Calculated properties

An isolated sheet of CdAs$_2$SnS$_6$ (cell parameters taken from CdP$_2$SnS$_6$) was studied in DFT-HSE06, where its electron affinity equals 4.15 eV.
silicon dioxide (SiO$_2$) in No. 33 (uniaxially strained by +3.6% along [010]) was studied in non-SCC DFTB (tight binding), where its energy relative to the unstrained structure equals 2.697 meV/atom and its stress along the uniaxial loading direction (positive for tension) equals 1.734 GPa.
aluminum antimonide (AlSb) in No. 123 was studied in DFT (LDA), where its electronic DOS in a window of about ±0.2 eV centered on the Fermi energy equals 0.535 states/eV per atom and its average electron speed at the Fermi level equals 12.67 10⁵ m/s.
Within DFT (LDA), HfVS$_4$ in No. 187 is found to have an electronic DOS in a window of about ±0.2 eV centered on the Fermi energy of 0.413 states/eV per atom, a spin polarization near the Fermi level of -49.32 % and a largest single-site spin moment (m$_{max}$) of 0.645 μ_B.